near-interface Ge dangling bond with two Si and one Ge back-bonds at SiO2 on strain-relaxed Si0.25Ge0.75(001), 0.9 Å into the Si0.25Ge0.75 from interface 1, total charge 0, reaction: Ge• + HF → Ge-F + H by RPBE + transition-state theory with a kT/h prefactor (remark: one path at one site in one model; the released atom ends up bonded, not free; an end point may not be fully relaxed; the products have a lower arrangement; not checked against measurements) → log10 of the reverse-reaction rate per second with zero-point vibrational energy correction, 125 °C 3.6, log10 of the reverse-reaction rate per second with zero-point vibrational energy correction, 400 °C 7.6
unsupported 8-cation-layer Hf0.5Zr0.5O2 (100) slab cleaved from the tetragonal P42/nmc phase, indexed on a 3.6 × 3.6 × 5.2 Å cell, Hf and Zr in alternate planes, with 3 HCl taken up on each face per 37 Å² cell by r²SCAN+rVV10 (remark: not checked against measurements) → mean Bader charge of surface OH3 species with no bonded cation neighbors 0.74 e
diamond cubic Si (Fd-3m), Pt on Si's site next to interstitial C, net spin 1 μB at charge +1 and 0 μB at charge 0, in a metastable form at charge +1 by HSE06 + one-dimensional multiphonon theory (remark: the same atoms are lower as another defect; the spin is unsure; from an extrapolated curve; such values missed their lab check badly, and real capture can be far faster) → hole capture cross section by direct multiphonon emission at 300 K for the defect in charge state 0 3e-14 cm², hole capture cross section by direct multiphonon emission at 150 K for the defect in charge state 0 5.4e-14 cm², hole capture cross section by direct multiphonon emission at 450 K for the defect in charge state 0 2.1e-14 cm², hole trapping coefficient at 300 K via direct multiphonon emission, trap charge state 0 prior to capture 4.7e-07 cm³/s, activation energy of the hole capture cross section near 300 K for charge state 0 -0.02 eV
exchange reaction BCl2CH2CH3(g) + Zn(C2H5)2(g) → BCl(CH2CH3)2(g) + Zn(C2H5)Cl(g) by r²SCAN-D4//ωB97X-D3(BJ) (remark: not checked against measurements) → enthalpy of the singlet transition state relative to the separated reactants at 298 K 1.7 kJ mol⁻¹
rhombohedral Bi2Se3 (R-3m, #166), Li incorporated on the Bi sublattice by HSE06 (remark: a charge may not be stable; a further charge may be stable; this method missed its lab check) → highest thermodynamically stable charge state 2 e, lowest stable net charge -2 e
bare (111)-oriented silver surface, ordered monolayer of the phosphonic acid C7H9O3P (R-PO(OH)2 → RPO3H* + ½ H2, R = benzyl), 3.47 molecules per nm², 1 per cell by r²SCAN+rVV10 on rev-vdW-DF2 geometries (remark: not checked against measurements) → energy change per molecule on reaction of the gas with the uncoated surface (negative if energy is released) -1.79 eV, work function Φ of the uncoated substrate 4.57 eV
surface reaction Si2Cl6* → SiCl2SiCl3* + Cl* on silicon-terminated C54-TiSi2(111) precovered with 8.8 chlorine atoms/nm², 1.36 nm² cell by harmonic transition-state theory on r²SCAN+rVV10//rev-vdW-DF2 (remark: the same calculation in rev-vdW-DF2 missed its lab check on clean surfaces' barriers; the surface itself rearranges; the layer rearranges into a lower form than its reference; the layer has a lower arrangement that the search missed; counts from the reactant's rearranged layer; the search may have missed a lower arrangement of the layer; may include a further rebuilding of the surface; may be too fast, as any rise to the separated fragments isn't counted) → log10 of the forward rate constant in s⁻¹ at 200 °C -10.5, log10 of the forward rate constant in s⁻¹ at 300 °C -6.5, log10 of the forward rate constant in s⁻¹ at 400 °C -3.7
2H-AlN, Li-vacancy pair (Li_Al–V_N), charge +1, atom: Al with 4 N at 1.81 to 2.24 Å and 1 Al at 2.64 Å, 2.6 Å from the defect by HSE06 ΔSCF on r²SCAN geometries (remark: such values missed their lab check, which had only other elements) → Al 2p core-electron binding energy shift (ΔCEBE) relative to the pristine lattice 1.09 eV
a-InGaO (In:Ga = 1:1), O atom (bonded to 1 In and 2 Ga; 3.35 Å from the defect) at an O vacancy (charge +2; the missing O was bonded to 1 In and 2 Ga; nearest metals Ga at 1.7 Å, Ga at 1.8 Å, In at 2.1 Å, Ga at 2.9 Å and Ga at 3.2 Å) by r2SCAN (remark: not checked against measurements; a learned potential made the glass; includes a lasting rearrangement of the glass; without the cell's charged background, about 0.2 eV higher per unit of positive charge; with the core hole its sign may differ) → initial-state oxygen 1s core-electron binding energy minus its mean value in the film without defects 0.30 eV, change in the atom's initial-state O 1s binding energy on introducing the defect 0.21 eV
amorphous In-Ga-Zn oxide (In:Ga:Zn = 10:1:1), hydroxyl's H at an O vacancy holding two H (charge +2) by HSE06 on r²SCAN geometries (remark: such values missed their lab check, which had only other elements; a learned potential made the glass; some sites include a lasting rearrangement of the glass) → ²H C_Q magnitude (mean of 7 sites) 0.251 MHz, ²H C_Q magnitude (min. of 7 sites) 0.126 MHz, highest absolute value of C_Q(²H) across 7 sites 0.303 MHz, spread (1 s.d.) in the absolute value of the nuclear quadrupole coupling constant C_Q of ²H among 7 sites 0.065 MHz
surface reaction CH2NH2_ads → CH2_ads + NH2_ads on Mo5Si3(110), Si termination by harmonic transition-state theory on rev-vdW-DF2 (remark: this method missed its lab check on barriers) → log10 of the forward rate constant in s⁻¹ at 200 °C 2.0, log10 of the forward rate constant in s⁻¹ at 300 °C 4.0, log10 of the forward rate constant in s⁻¹ at 400 °C 5.3, log10 of the backward rate constant in site⁻¹ s⁻¹ at 300 °C and unit coverages -4.2
fluorinated monoclinic HfO2(001), with 7.6 bridging F per nm², surface Hf atom (bonded to 4 O and 2 F, and to F of the adsorbate; 1.1 Å below the adsorbate-free surface's top heavy atom) beside reacted hexafluoroacetylacetone (enol) (split into C5HF6O2 (on Hf) and H (on O)), coverage 0.95 per nm² by PBEsol ΔSCF on r²SCAN+rVV10 geometries (remark: its lab check passed, but had no case like this; one of several forms of this termination; the surface is metastable, as it has a lower form; other products may be lower; less sure for a transition metal in a compound) → E_B(Hf 4f7/2) − E_B(substrate Hf 4f7/2) 0.17 eV
zinc-blende GaAs (F-43m, #216), As-Be pair (As_Ga–Be_Ga), in its lowest form at each charge by DD-r²SCAN → relaxation volume for q = -1, E_F at the VBM -1.6 Å³, relaxation volume of the defect with charge -1, electron chemical potential at the CBM -19.9 Å³, min. slope of formation energy vs. (001) biaxial tensile strain across orientational variants of the defect, q = -1, E_F = VBM 6 meV/%, upper bound over defect orientations of the formation energy change per unit tensile biaxial strain in the (001) plane, charge -1, Fermi level at VBM 10 meV/%, rate of change of the formation energy with uniaxial-stress tensile strain along [110], q = -1, Fermi energy at the valence band edge, lowest value over orientations -5 meV/%, max. dE_f/dε over orientations (uniaxial stress ∥ [110], tensile ε > 0, q = -1, E_F = E_VBM) 15 meV/%
gaseous MoCl4(hmds), name: (bis(trimethylsilyl)amido)tetrachloromolybdenum by ωB97M-V//ωB97X-D3(BJ) (remark: not checked against measurements) → adiabatic ionisation energy 8.20 eV
added chlorine atom in amorphous W2N, in one cell, at the highest saddle of the easiest endless path, with nearby atoms W 2.38, W 2.39, W 2.46, N 2.54, N 2.58, N 2.63, W 2.84, W 2.89, W 2.97 Å away, without zero-point energy by r2SCAN (remark: not checked against measurements; the glass itself settled at a site, which makes this unsure; a cell of the glass isn't fully settled; the settled glass's own saddles weren't calculated, which makes the barrier unsure; a most stable site has a host atom moved to another place, and a lower one may have been missed; an unconverged hop may be higher; for H in metallic glasses such barriers are mostly above the measured ones; a learned potential made the glass) → diffusion activation energy 4.38 eV
gaseous Cr(C14H24N)2 (C14H24N has SMILES Cc1c(C(C)(C)C)[n-]c(C(C)(C)C)c1C), from the crystal with space group P21/c, 4 formula units per primitive cell by r²SCAN on an unrelaxed geometry taken from a crystal → S = 2 − S = 1 energy difference 104 kJ mol⁻¹, S = 0 − S = 1 energy difference 145 kJ mol⁻¹
β-Si3N4(0001) (NH2: 6.0 nm⁻², NH: 6.0 nm⁻²), band of the symmetric N-H stretch of weakly hydrogen-bonded NH2 bonded to Hf and Si (2 modes per cell) at the reacting site after the step N-H* + N-HfCl3* → (N)2HfCl2* + HCl (earlier: HfCl4 binds at N-H and loses Cl as HCl), 1.5 nm² cell by PBEsol (remark: another conformer than in r2SCAN+rVV10; the product may have lower forms) → mean internuclear distance r of the bonds taking part in the stretch 1.034 Å
a rearranged form of hydroxylated hexagonal La2O3(0001), with OH, after adsorbing 5.0 HCl per nm², 1.20 nm² cell by r²SCAN+rVV10 (remark: a rebuilt layer, which a real surface needn't reach) → surface-modification-induced change in vacuum level relative to the electrostatic potential at the slab center 0.92 eV
Si0.5Ge0.5(100)-(2×1), with one H on each dimer atom, then modified (added HF: 4.9 per nm²), recoil ejection of GeH2SiF3 from the surface, kick along the outward normal to the group GeH2SiF3 as a whole, which has 1 Ge-Si bond to the surface and whose Ge lies 1.66 Å below the highest atom, 1.22 nm² cell at 0 K, one trajectory after a recoil of 4.507 eV by r²SCAN molecular dynamics (remark: may be off, as the trajectory didn't conserve energy well) → restoring force on the GeH2SiF3 group at t = 22.3 fs 1.69 eV/Å, restoring force on the GeH2SiF3 group at t = 47.8 fs 1.81 eV/Å, restoring force on the GeH2SiF3 group at t = 76.3 fs 1.80 eV/Å, restoring force on the GeH2SiF3 group at t = 110.8 fs 1.60 eV/Å, restoring force on the GeH2SiF3 group at t = 161.8 fs 1.38 eV/Å, restoring force on the GeH2SiF3 group at t = 404.8 fs 0.11 eV/Å
a-InGaZnO (In:Ga:Zn = 1:3:2), O atom (bonded to 2 In, 1 Ga and 1 Zn; to 2 In and 1 Ga without the defect; 3.21 Å from the defect) at interstitial H (charge +1; as a hydroxyl; nearest metals Ga at 2.4 Å, Ga at 2.5 Å, Ga at 2.5 Å, Zn at 2.6 Å and In at 3.1 Å) by r2SCAN (remark: not checked against measurements; a learned potential made the glass; without the cell's charged background, about 0.2 eV higher per unit of positive charge; with the core hole its sign may differ) → initial-state oxygen 1s core-electron binding energy minus its mean value in the film without defects 0.29 eV, change in the atom's initial-state O 1s binding energy on introducing the defect 0.49 eV
the reaction chd* → cyclo[CH2CHCHCHCHCH]* + H* on Mo(110) precovered with 1.1 PhMe per nm², 1.75 nm² cell, chd: 1,3-cyclohexadiene by harmonic transition-state theory on rev-vdW-DF2 (remark: this method missed its lab check on clean surfaces' barriers; may be too fast, as any rise to the separated fragments isn't counted) → log10 of the forward rate constant in s⁻¹ at 200 °C 11.1, log10 of the forward rate constant in s⁻¹ at 300 °C 11.5, log10 of the forward rate constant in s⁻¹ at 400 °C 11.8
a-InGaO (In:Ga = 3:1), O atom (bonded to 4 In; 2.85 Å from the defect) at interstitial H (charge -1; as H on metal; nearest metals In at 1.8 Å, Ga at 2.1 Å, In at 2.7 Å, In at 2.9 Å and In at 3.3 Å) by HSE06 on r²SCAN geometries (remark: such values missed their lab check; a learned potential made the glass; usually not the lowest form at this charge) → oxygen-17 quadrupolar coupling C_Q -2.02 MHz
cubic Nb (Im-3m, #229), interstitial B diffusion, at the highest saddle for diffusion in three dimensions, B next to 4 Nb by r2SCAN (remark: rough, from a coarse k-mesh) → Ω_rel 11.2 Å³
a-SiO2 (4.1 OH/nm²), reaction O-H* + O-PO(OMe)2* → (O)2PO(OMe)* + MeOH (later ligand exchange; following O-H* + PO(OMe)3 → O-PO(OMe)2* + MeOH; the grafted P is bonded to one O of the surface), 1.45 nm² cell by transition-state theory on rev-vdW-DF2//r²SCAN+rVV10 (remark: r2SCAN+rVV10 missed its lab check on barriers; one patch of a glass that a learned potential made) → log10 of the barrier-crossing rate constant (k in s⁻¹) at 100 °C -15.1, log10 of the barrier-crossing rate constant (k in s⁻¹) at 200 °C -9.5, log10 of the barrier-crossing rate constant (k in s⁻¹) at 300 °C -5.9, log10 of the barrier-crossing rate constant (k in s⁻¹) at 400 °C -3.4
GB diffusion of Bi in the Σ5 (310)[001] symmetric tilt GB of fcc Cu by RPBE (remark: the same calculation in r2SCAN missed its lab check) → E_m of the substitutional Bi–Cu vacancy pair along [001] 1.64 eV, Bi interstitial(cy) migration barrier along [001] 1.34 eV, Bi interstitial(cy) migration barrier along [1-30] 1.49 eV
the reaction CH3C(CH2)CH3* → CH3C(CH2)CH2* + H* on Hf/N-terminated HfN(100) by r²SCAN+rVV10//rev-vdW-DF2 (remark: not checked against measurements) → energy of reaction with all species adsorbed separately -0.74 eV
tetragonal AlGaSb2 (P-4m2, #115), Na incorporated on the Al sublattice, an ordered alloy by r²SCAN+rVV10 with HSE06 band edges (remark: a further charge may be stable) → highest thermodynamically stable charge state 0.00 e, lowest stable net charge -2 e
gas-phase reaction of Ru(CH2CHCH2)2(cod) and BH3 yielding RuH(CH2CHCH2)(cod) and BH2CH2CHCH2, cod: 1,5-cyclooctadiene by transition-state theory with Eckart tunneling on r²SCAN-D4//ωB97X-D3(BJ) (remark: not checked against measurements; one step's saddle wasn't found in DFT) → log10 of the bimolecular rate constant in cm³/(molecule·s) at 100 °C (high-pressure limit) -19.1, log10 of the bimolecular rate constant in cm³/(molecule·s) at 200 °C (high-pressure limit) -17.9, log10 of the bimolecular rate constant in cm³/(molecule·s) at 300 °C (high-pressure limit) -17.1, log10 of the bimolecular rate constant in cm³/(molecule·s) at 400 °C (high-pressure limit) -16.5
a-InGaZnO (In:Ga:Zn = 4:1:1), O atom (bonded to 5 In at 2.19 to 2.41 Å), defect-free, quenched sample 6 by HSE06 on r²SCAN geometries (remark: such values missed their lab check; a learned potential made the glass) → oxygen-17 quadrupolar coupling C_Q 2.43 MHz
oxygen vacancy near the SiO2/Ge(001) interface, 0.5 Å into the amorphous SiO2 from interface 1, total charge 0, reaction: Si-Ge + H2 → Si-H + H-Ge by RPBE (remark: one path at one site in one model; an end point may not be fully relaxed; may include a change elsewhere in the stack; not checked against measurements) → formation energy of the final state from the neutral site and gas-phase H2 0.88 eV
dissociation of adsorbed SiH3Cl into SiH2Cl* and H* on Si-terminated MoSi2(112) (tetragonal phase) bearing 1.8 C6H6 per nm², 1.65 nm² cell by harmonic transition-state theory on optB88-vdW//rev-vdW-DF2 (remark: the same calculation in rev-vdW-DF2 missed its lab check on clean surfaces' barriers; DFT didn't follow the whole path) → log10 of the forward rate constant in s⁻¹ at 200 °C 7.8, log10 of the forward rate constant in s⁻¹ at 300 °C 8.4, log10 of the forward rate constant in s⁻¹ at 400 °C 8.9, log10 γ (reaction probability per gas-phase collision with the surface, no blocking by the layer, 300 °C) -2.0
zinc-blende InP (F-43m), In on P's site, in its lowest form at each charge by HSE06 → relaxation volume for q = -1, E_F at the VBM 19.8 Å³, relaxation volume of the defect with charge -1, electron chemical potential at the CBM 5.6 Å³, ∂E^f/∂ε_biax, (001) plane, tensile ε > 0, q = -1, E_F = VBM -80 meV/%, rate of change of the formation energy with uniaxial-stress tensile strain along [110], q = -1, Fermi energy at the valence band edge, lowest value over orientations -60 meV/%, max. dE_f/dε over orientations (uniaxial stress ∥ [110], tensile ε > 0, q = -1, E_F = E_VBM) -19 meV/%